Crystal, Space group, Case, Method, Result
Sc2B4O9, C2, -, HSE06, calculated band gap 6.02 eV
ε-Lu2S3, -, "carriers: electrons, per-atom: 0.1", r²SCAN, superconducting temperature with 0.1 electrons per atom in r2SCAN 2.6 K; superconducting temperature by anisotropic theory with 0.1 electrons per atom in r2SCAN 2.7 K; electron-phonon coupling λ with 0.1 electrons per atom in r2SCAN 0.56; logarithmic mean energy of the phonons that couple with 0.1 electrons per atom in r2SCAN 13.7 meV
GaAlTeSe, P63mc, -, r2SCAN+rVV10, volume 27.6 Å³ per atom
TiGeVO6, No. 102, "gap: HSE06, wavelength: 193, period: 100, width: 27, height: 150", "r2SCAN+U with the gap of HSE06, with independent particles", film's refractive index n at 193 nm 2.19; film's extinction coefficient k at 193 nm 1.21
ErHg, Pm-3m, -, r²SCAN, phonon-limited resistivity at 300 K along the best direction in r2SCAN 29.12 μΩ cm; ratio of the highest to the lowest resistivity by direction in r2SCAN 1.00; phonon-limited resistivity at 77 K by Ziman's formula in r2SCAN 6.65 μΩ cm; rise of the phonon-limited resistivity with temperature at 300 K in r2SCAN 0.339 % per K; Drude lifetime of the electrons at 300 K 6.5 fs; plasma energy in r2SCAN 5.10 eV
Sn3As2Te, No. 164, -, r2SCAN+rVV10, bulk modulus 64 GPa
Hf2SnB2, No. 166, -, rev-vdW-DF2, volume 14.7 Å³ per atom
KCdBr3, No. 148, -, r2SCAN+rVV10, formation energy -1.40 eV per atom